## SrHfBi₂Sb₂ [Aem2], +3% biaxial strain in the (100) plane
WC results
electronic density of states near the Fermi level (within about 0.4 eV): 0.563 states/eV per atom

## TaNb5AsP5 [Cm], +0.75% shear strain between [001] and [010]
PET-MAD-S 1.6 (machine-learned potential) results
total energy per atom referenced to zero strain: 0.448 meV atom⁻¹
shear stress τ: 1.148 GPa

## Ge₂BiGaTe₅ [P3m1], -4.5% biaxial strain in the (0001) plane, other dimensions held
rev-vdW-DF2 results
computed energy gap: 0.0 eV

## Nb₃Si [I-4], -2.25% biaxial strain in the (001) plane, other dimensions held
PBE results
electronic density of states near the Fermi level (within about 0.4 eV): 0.711 states/eV per atom
total energy per atom referenced to zero strain: 19.68 meV atom⁻¹
average of the two in-plane principal stresses (tension taken as positive): -8.555 GPa